Q: What does HSE06 on r2SCAN geometries give for the 24 In atoms in low-density amorphous InGaZnO<sub>4</sub> (4.75 g/cm³) (quenched, defect-free, sample ID 3) (remark: such values missed their lab check, which had only other elements; a learned potential made the glass)?
A: The mean size of the quadrupole coupling C_Q of ¹¹⁵In (over all) is 217 MHz, the mean size of the quadrupole coupling C_Q of ¹¹⁵In (over the 3 bonded to 4 O) is 313 MHz, the mean size of the quadrupole coupling C_Q of ¹¹⁵In (over the 17 bonded to 5 O) is 204 MHz and the mean size of the quadrupole coupling C_Q of ¹¹⁵In (over the 4 bonded to 6 O) is 201 MHz.

Task: estimate the HSE06 on r2SCAN geometries result for the 54 In atoms in amorphous ternary oxide containing indium and gallium in a mole ratio of 3 to 1 (quenched, defect-free, sample ID 1) (remark: such values missed their lab check, which had only other elements; a learned potential made the glass).
Answer: mean size of the quadrupole coupling C_Q of ¹¹⁵In (over all) 209 MHz, mean size of the quadrupole coupling C_Q of ¹¹⁵In (over the 20 bonded to 5 O) 199 MHz and mean size of the quadrupole coupling C_Q of ¹¹⁵In (over the 31 bonded to 6 O) 213 MHz

Q: What does r2SCAN with semicore states give for the 28 In atoms in non-crystalline In–Ga–Zn oxide with [In]:[Ga]:[Zn] = 2:2:1 (quenched, defect-free, sample ID 5) (remark: such values missed their lab check, which had only other elements; a learned potential made the glass)?
A: The mean size of the quadrupole coupling C_Q of ¹¹⁵In (over all) is 208 MHz, the mean size of the quadrupole coupling C_Q of ¹¹⁵In (over the 16 bonded to 5 O) is 231 MHz and the mean size of the quadrupole coupling C_Q of ¹¹⁵In (over the 12 bonded to 6 O) is 178 MHz.